Computed values

r²SCAN molecular dynamics predicts that the recoil ejection of AlF from the surface of initially clean Al(110) with 8.9 F atoms added per nm² (kick along the outward normal to the group AlF as a whole, which has 4 Al-F and 1 Al-Al bonds to the surface and whose Al lies 1.43 Å below the highest atom, 0.90 nm² cell at 0 K, one trajectory after a recoil of 11.63 eV) has a kinetic energy of the AlF along the normal (at 7.77 fs) of 10.10 eV, a kinetic energy of the AlF along the normal (at 15.92 fs) of 7.44 eV, a kinetic energy of the AlF along the normal (at 26.68 fs) of 5.31 eV, a kinetic energy of the AlF along the normal (at 37.68 fs) of 4.09 eV, a kinetic energy of the AlF along the normal (at 50.56 fs) of 2.98 eV and a kinetic energy of the AlF along the normal (at 65.28 fs) of 2.07 eV.

r²SCAN+rVV10 predicts that the band of the symmetric C-H stretch of CH3 bonded to Si (one mode per cell) at the reacting site after the step SiH3CH3(g) → SiH3* + CH3* (at the two atoms of one dimer (bare Si and bare Si)) on otherwise H-covered Si(001)-2×1 (2.4 nm² cell) (remark: the product may have lower forms) has a harmonic wavenumber of 3022 cm-1, an anharmonic wavenumber (Morse estimate) of 2894 cm-1 and a harmonic wavenumber with D in place of H of 2168 cm-1.

ωB97M-V/SMD//B3LYP-D4 with no outer waters gives the aqueous equilibrium [Hf(OH)4(H2O)2] + C4H7NO4 ⇌ [Hf(C4H5NO4)(OH)2(H2O)3] + H2O (ligand, in any protonation state: iminodiacetate) (remark: not checked against measurements, and ωB97M-V/SMD's mean absolute error on binding constants is 9.3 log units) a log10 of the equilibrium constant at 25 °C of 11.9 and a standard Gibbs energy of reaction at 25 °C of -67.7 kJ/mol.

PBEsol on rescaled r²SCAN geometries predicts that I trapped at a vacancy of Ir in IrSi (Pnma) (I next to 6 Si and 4 Ir, including the vacancy's formation, I taken from I2 gas, removed Ir referred to the pure element) (remark: not checked against measurements) has a solution energy (without zero-point energy) of 5.06 eV and a solution energy (with zero-point energy from r2SCAN) of 5.08 eV.

r²SCAN on HSE06 geometries gives the Al-Ta pair (Al_Hf–Ta_Hf) in o-HfO2 (Pca21, No. 29) (charge -1, spin 1/2, about C1 symmetry, nucleus: O with 1 Al at 2.04 Å, 2 Hf at 2.15 to 2.28 Å and 1 Ta at 2.26 Å, 2.26 Å from the atom with the most spin) (remark: the electron may be partly the host's own) a quadrupole coupling eQVzz/h of ¹⁷O of -1.23 MHz and a net spin on the atom (in its Voronoi cell) of 0.037 electrons.

r²SCAN on r²SCAN+rVV10 geometries gives a C atom (in a molecule with no bond to the surface; bonded to N and 3 C; one of 2 alike) of intact adsorbed SiH2(NHtBu)2 on β-Si3N4(0001) (6.0 NH2/nm², 6.0 NH/nm²) (adsorbate coverage of 0.67 per nm²) a Bader charge of C (ground state) of 0.46 e, a Bader charge of C (with the core hole, counting its charge) of -0.67 e and an adsorbate's gain of Bader electrons with the core hole (which overstates the charge transfer) of 0.06.

PBEsol ΔSCF on r²SCAN+rVV10 geometries predicts that a surface O atom (bonded to Si, and to Hf of the adsorbate; 0.4 Å below the adsorbate-free surface's top heavy atom) beside the adsorbed product of the step O-Hf(NEtMe)3* + HCOOH → O-Hf(NEtMe)2(O2CH)* + HNEtMe (earlier: Hf(NEtMe)4 binds at O-H and loses NEtMe as HNEtMe) on α-cristobalite SiO2(101) with 4.9 Q³ silanols/nm² (adsorbate coverage of 0.61 per nm²) (remark: its lab check passed, but had no case like this; the product may have lower forms) has a core-level O 1s binding energy (from the vacuum level of the adsorbate-free surface, calibrated to one measured line) of 536.81 eV and a core-level O 1s binding-energy shift (relative to the substrate's own line) of -1.13 eV.

harmonic transition-state theory on optB88-vdW//rev-vdW-DF2 predicts that the reaction Si(CH3)3(OCH(CH2N(CH3)2)(CH3))* → dmap* + Si(CH3)3* on Cu(111) (dmap: 1-dimethylamino-2-propoxide) (remark: the same calculation in rev-vdW-DF2 missed its lab check on barriers) has a log10 of the forward rate constant in s⁻¹ (200 °C) of -6.1, a log10 of the forward rate constant in s⁻¹ (300 °C) of -3.1, a log10 of the forward rate constant in s⁻¹ (400 °C) of -1.0, a log10 of the backward rate constant in s⁻¹ (300 °C, per site at unit coverages) of 0.8 and a log10 of the reaction probability per collision from the gas (300 °C) of -12.1.